First-principles data

a-InGaZnO₄, O atom (bonded to 3 In and 1 Ga; 2.55 Å from the defect) at interstitial H (charge +1; as a hydroxyl; nearest metals In at 2.4 Å, Zn at 2.5 Å, Zn at 2.6 Å, In at 2.6 Å and Ga at 2.7 Å) | r²SCAN (remark: not checked against measurements; a learned potential made the glass; without the cell's charged background, about 0.2 eV higher per unit of positive charge; with the core hole its sign may differ) | initial-state oxygen 1s core-electron binding energy minus its mean value in the film without defects: -0.36 eV | defect-induced initial-state shift in the O 1s binding energy of the same atom: 0.05 eV